[ωB97X-D3(BJ)] an intermediate of the gas-phase reaction CoCp(CO)2 + Si(CH3)(OSiH3)3 → Co(CH3)(CO)2 + Si(OSiH3)3(cyclo[CHCHCHCHCH]), singlet, whose only reacting bonds are the old Co-C and the new Co-C; second reactant: a molecular model of a methyl; surface modeled: a low-k organosilicate: interatomic distance R(Co-C) for the bond cleaved during the reaction = 2.05 Å, Mayer bond index of the Co-C bond that the reaction cleaves = 1.23, interatomic distance R(Si-C) for the bond cleaved during the reaction = 2.66 Å, Mayer bond index of the Si-C bond that the reaction cleaves = 0.13, cobalt–carbon distance for the bond that the reaction forms = 2.00 Å, Co-C Mayer bond order (bond formed by the reaction) = 0.90
[ωB97X-D3(BJ)] gaseous Co(CO)(NO)(PH3)⁺, doublet, cation of: carbonyl(nitrosyl)(phosphine)cobalt: Co–C separation = 1.940 Å, Co–N separation = 1.776 Å, Co–P separation = 2.334 Å, carbon–cobalt–nitrogen angle = 125 deg, carbon–cobalt–phosphorus angle = 103 deg, nitrogen–cobalt–phosphorus angle = 132 deg
[ωB97X-D3(BJ)] gaseous Co(CO)2(NO)(PH3)⁻, doublet, anion of: dicarbonyl(nitrosyl)(phosphine)cobalt: Co–C distance (center to ligand) = 1.754 Å, Co–N separation = 1.799 Å, Co–P separation = 2.164 Å, C–Co–C interatomic angle = 103 deg, min ∠C-Co-N = 115 deg, largest C–Co–N bond angle = 119 deg
[ωB97X-D3(BJ)] Co(CH₂CHCH₂)(CO)₃ + BH₃ → CoH(CO)₃ + BH₂CH₂CHCH₂ TS (ligand exchange, gas phase), spin multiplicity 1, reaction step 1/2: interatomic distance R(Co-C) for the bond cleaved during the reaction = 1.96 Å, Mayer bond index of the Co-C bond that the reaction cleaves = 1.68, interatomic distance R(B-H) for the bond cleaved during the reaction = 1.22 Å, Mayer bond index of the B-H bond that the reaction cleaves = 0.81, cobalt–hydrogen distance for the bond that the reaction forms = 2.46 Å, Co-H Mayer bond order (bond formed by the reaction) = 0.10
[ωB97X-D3(BJ)] product complex of the gas-phase protolysis CoCp(CO)2 + HCl → CoCl(CO)2 + CpH, spin multiplicity 1: interatomic distance R(Co-C) for the bond cleaved during the reaction = 2.02 Å, Mayer bond index of the Co-C bond that the reaction cleaves = 2.50, interatomic distance R(H-Cl) for the bond cleaved during the reaction = 2.62 Å, Mayer bond index of the H-Cl bond that the reaction cleaves = 0.03, cobalt–chlorine distance for the bond that the reaction forms = 2.27 Å, Co-Cl Mayer bond order (bond formed by the reaction) = 0.82
[ωB97X-D3(BJ)] gas-phase protolysis CoCp2 + HCl → CoCpCl + CpH: length of the reacting Co–C bond in the first reactant = 2.08 Å, MBO of the reacting Co–C bond in reactant 1 = 2.18, Co Hirshfeld charge (first reactant) = 0.12 e, second reactant's reacting H–Cl bond length = 1.28 Å, H-Cl Mayer BO (reacting bond, reactant 2) = 0.99
[ωB97X-D3(BJ)] the transition state of the gas-phase protolysis CoCp2 + CH3OH → Co(CH3O)Cp + CpH, doublet path: breaking Co–C bond length = 2.19 Å, Mayer bond order of the breaking Co–C bond = 0.87, breaking H–O bond length = 1.37 Å, Mayer bond order of the breaking H–O bond = 0.27, distance between the Co and O atoms of the bond being made = 1.87 Å, Mayer bond order of the developing cobalt–oxygen bond = 0.60
[ωB97X-D3(BJ)] gaseous Co(CO)3, name: tricarbonylcobalt: Co–C distance (center to ligand) = 1.828 Å, C–Co–C interatomic angle = 120 deg
[ωB97X-D3(BJ)] Co(CH₂CHCH₂)(CO)₃ + SiH₂Cl₂ → CoCl(CO)₃ + SiH₂ClCH₂CHCH₂ TS (ligand exchange, gas phase), along the triplet reaction coordinate: breaking Co–C bond length = 2.16 Å, Mayer bond order of the breaking Co–C bond = 0.72, breaking Si–Cl bond length = 2.09 Å, Mayer bond order of the breaking Si–Cl bond = 1.01, distance between the Co and Cl atoms of the bond being made = 2.82 Å, Mayer bond order of the developing cobalt–chlorine bond = 0.18
[ωB97X-D3(BJ)] bimolecular gas-phase exchange Co(CH₂CHCH₂)(CO)₃ + SiH₂Cl₂ → CoCl(CO)₃ + SiH₂ClCH₂CHCH₂: length of the reacting Co–C bond in the first reactant = 1.99 Å, MBO of the reacting Co–C bond in reactant 1 = 1.93, Co Hirshfeld charge (first reactant) = -0.02 e, second reactant's reacting Si–Cl bond length = 2.04 Å, Si-Cl Mayer BO (reacting bond, reactant 2) = 1.18, Hirshfeld charge on Si in the second reactant = 0.35 e
[ωB97X-D3(BJ)] the product complex of the gas-phase protolysis CoCp(CO)2 + HI → CoI(CO)2 + CpH, singlet: interatomic distance R(Co-C) for the bond cleaved during the reaction = 2.01 Å, Mayer bond index of the Co-C bond that the reaction cleaves = 2.49, interatomic distance R(H-I) for the bond cleaved during the reaction = 2.87 Å, Mayer bond index of the H-I bond that the reaction cleaves = 0.00, cobalt–iodine distance for the bond that the reaction forms = 2.56 Å, Co-I Mayer bond order (bond formed by the reaction) = 0.83
[ωB97X-D3(BJ)] gaseous Co(CO), name: carbonylcobalt: Co–C separation = 1.704 Å
[ωB97X-D3(BJ)] gaseous Co(CO)(NO)(N2), name: carbonyl(dinitrogen)(nitrosyl)cobalt: Co–C separation = 1.822 Å, shortest centre–ligand Co–N bond distance = 1.709 Å, longest center-to-ligand Co–N distance = 1.954 Å, min ∠C-Co-N = 109 deg, largest C–Co–N bond angle = 122 deg, N–Co–N interatomic angle = 123 deg
[PBE0-D3(BJ)] gaseous Co(CO)2(NO)(OH2): r(Co-C) between the central atom and the ligand = 1.804 Å, r(Co-N) between the central atom and the ligand = 1.693 Å, r(Co-O) between the central atom and the ligand = 2.172 Å, intrinsic atomic orbital charge on the central Co = 0.74 e, Bader charge of the central Co atom = 0.81 e
[ωB97X-D3(BJ)] gas-phase silylation CoCp(CO)2 + SiH4 → Co(SiH3)(CO)2 + CpH: length of the reacting Co–C bond in the first reactant = 2.06 Å, MBO of the reacting Co–C bond in reactant 1 = 2.08, Co Hirshfeld charge (first reactant) = 0.00 e, second reactant's reacting H–Si bond length = 1.48 Å, H-Si Mayer BO (reacting bond, reactant 2) = 0.96
[PBE0-D3(BJ)] gaseous Co(CO)2(NO)(PMe3): r(Co-C) between the central atom and the ligand = 1.775 Å, r(Co-N) between the central atom and the ligand = 1.641 Å, r(Co-P) between the central atom and the ligand = 2.184 Å, intrinsic atomic orbital charge on the central Co = 0.60 e, Bader charge of the central Co atom = 0.57 e
[ωB97X-D3(BJ)] gaseous Co(CO)3⁻, singlet, anion of: tricarbonylcobalt: Co–C distance (center to ligand) = 1.740 Å, C–Co–C interatomic angle = 117 deg
[ωB97X-D3(BJ)] the transition state of the gas-phase silylation CoCp2 + SiH4 → Co(SiH3)Cp + CpH, doublet path: breaking Co–C bond length = 2.00 Å, Mayer bond order of the breaking Co–C bond = 1.21, breaking H–Si bond length = 2.05 Å, Mayer bond order of the breaking H–Si bond = 0.23, distance between the Co and Si atoms of the bond being made = 2.27 Å, Mayer bond order of the developing cobalt–silicon bond = 0.70
[ωB97X-D3(BJ)] gaseous Co(CO)(NO)(SMe2)⁺, doublet, cation of: carbonyl(dimethyl sulfide)(nitrosyl)cobalt: Co–C distance (center to ligand) = 1.944 Å, Co–N separation = 1.758 Å, Co–S separation = 2.290 Å, carbon–cobalt–nitrogen angle = 124 deg, carbon–cobalt–sulfur angle = 102 deg, nitrogen–cobalt–sulfur angle = 134 deg
[ωB97X-D3(BJ)] transition state of the gas-phase reaction CoCp(CO)2 + Si(NH2)4 → Co(NH2)(CO)2 + Si(NH2)3(cyclo[CHCHCHCHCH]), singlet path; second reactant: a molecular model of an amino group; surface modeled: silicon nitride (remark: another of the model's groups binds in the highest saddle, which may lie too low): breaking Co–C bond length = 3.13 Å, Mayer bond order of the breaking Co–C bond = 0.00, breaking Si–N bond length = 1.80 Å, Mayer bond order of the breaking Si–N bond = 0.91, distance between the Co and N atoms of the bond being made = 2.00 Å, Mayer bond order of the developing cobalt–nitrogen bond = 0.57
[ωB97X-D3(BJ)] homogeneous gas-phase silylation step Co(CH₂CHCH₂)(CO)₃ + Si₂H₆ → Co(SiH₃)(CO)₃ + SiH₃CH₂CHCH₂: length of the reacting Co–C bond in the first reactant = 1.99 Å, MBO of the reacting Co–C bond in reactant 1 = 1.93, Co Hirshfeld charge (first reactant) = -0.02 e, Si-Si bond length (reacting bond, second reactant) = 2.33 Å, Mayer bond order of the reacting Si–Si bond in the second reactant = 0.95, Hirshfeld atomic charge of Si at the reaction center in reactant 2 = 0.2 e
[ωB97X-D3(BJ)] transition state of the gas-phase reaction CoCp(CO)2 + C6H5OH → Co(OC6H5)(CO)2 + CpH, triplet path; second reactant: a molecular model of a phenolic hydroxyl; surface modeled: an oxidised carbon mask, or a resist: breaking Co–C bond length = 2.21 Å, Mayer bond order of the breaking Co–C bond = 0.71, breaking H–O bond length = 1.38 Å, Mayer bond order of the breaking H–O bond = 0.27, distance between the Co and O atoms of the bond being made = 2.01 Å, Mayer bond order of the developing cobalt–oxygen bond = 0.40
[ωB97X-D3(BJ)] gaseous Co(C2H4)2⁺, triplet, cation of: bis(ethylene)cobalt: Co–C distance (center to ligand) = 2.129 Å, C2H4-Co-C2H4 angle = 180 degrees
[ωB97X-D3(BJ)] gaseous Co(CO)(NO)(PF3)⁻, doublet, anion of: carbonyl(nitrosyl)(trifluorophosphine)cobalt: Co–C separation = 1.757 Å, Co–N separation = 1.706 Å, Co–P separation = 2.020 Å, carbon–cobalt–nitrogen angle = 133 deg, carbon–cobalt–phosphorus angle = 100 deg, nitrogen–cobalt–phosphorus angle = 128 deg
[ωB97X-D3(BJ)] gaseous Co(CO)2, name: dicarbonylcobalt: Co–C distance (center to ligand) = 1.803 Å, C–Co–C interatomic angle = 180 deg
[ωB97X-D3(BJ)] product complex of the gas-phase reaction CoCp2 + Si(NH2)4 → Co(NHSi(NH2)3)Cp + CpH, doublet; second reactant: a molecular model of an amino group; surface modeled: silicon nitride: interatomic distance R(Co-C) for the bond cleaved during the reaction = 3.71 Å, Mayer bond index of the Co-C bond that the reaction cleaves = 0.00, interatomic distance R(H-N) for the bond cleaved during the reaction = 2.55 Å, Mayer bond index of the H-N bond that the reaction cleaves = 0.03, cobalt–nitrogen distance for the bond that the reaction forms = 1.86 Å, Co-N Mayer bond order (bond formed by the reaction) = 0.68